DFT results

MoTaSSe3 (space group P3m1) by optB88-vdW (remark: doubtful) => electronic density of states near the Fermi level (within about 0.4 eV) 0.359 states/eV per atom
SrCuO2 (space group Cmcm), K substituting for Sr, 1 in 8 by r2SCAN meta-GGA => electronic density of states near the Fermi level (within about 0.4 eV) 0.160 states/eV per atom
ordered Sn0.375Si0.625 (space group Cm) by r2SCAN meta-GGA => electronic density of states near the Fermi level (within about 0.4 eV) 0.148 states/eV per atom
CoNi2Ge6 (space group Immm) by DFT-LDA => electronic density of states near the Fermi level (within about 0.4 eV) 0.398 states/eV per atom
Nb3CN2 (space group P-6m2) by AM05 => electronic density of states near the Fermi level (within about 0.4 eV) 0.390 states/eV per atom
Nb4InC3 (niobium indium carbide) (space group P63/mmc), Zr(Nb) (6-fold site), doped with 12.5% zirconium by r2SCAN meta-GGA => electronic density of states near the Fermi level (within about 0.4 eV) 0.254 states/eV per atom
WRuO4 (space group Cmmm), N substituting for O (next to 2 Ru and 1 W), under -2% of biaxial strain in the (010) plane ({110} on the underlying tetragonal axes), 12.5% N by DFT (PBE) (remark: doubtful: the average over energy may be far from the value at the Fermi level itself, and can even change the other way) => electronic density of states near the Fermi level (within about 0.4 eV) 0.477 states/eV per atom
6R-CaSi2 (space group R-3m), Al substituting for Si (site 1 of 2), 1 in 16 by r2SCAN meta-GGA => electronic density of states near the Fermi level (within about 0.4 eV) 0.157 states/eV per atom
InSbTe3 (space group R3m), Sb(i)⁰, 35 atoms/cell by optB88-vdW => electronic density of states near the Fermi level (within about 0.4 eV) 0.327 states/eV per atom
Au2InGa2 intermetallic (space group P63/mmc) by PBE+D3 => electronic density of states near the Fermi level (within about 0.4 eV) 0.331 states/eV per atom
FeCoP (space group Pnma) by DFT (PBE) (remark: doubtful: the average over energy may be far from the value at the Fermi level itself, and can even change the other way) => electronic density of states near the Fermi level (within about 0.4 eV) 0.623 states/eV per atom
ordered Sn0.375Si0.25Ge0.375 (space group Cm) by DFT (PBEsol) => electronic density of states near the Fermi level (within about 0.4 eV) 0.167 states/eV per atom